First-principles data

Cu₄As₂Se (P-6m2, no. 187) by revTPSS => density of states within about 0.2 eV of the Fermi level 0.586 states/eV per atom